As2HgO6 in P-31m, trigonal
functional: DFT (PBE)
softest optical mode frequency at q = 0 (negative if unstable): 88.81 cm⁻¹

SSe5Sn3, two-dimensional (2D) nanosheet, -1% biaxial strain in its plane
functional: hybrid DFT (HSE06)
remark: doubtful: the step to a band edge, which was taken from another method's bands, may not hold here
calculated bandgap: 1.55 eV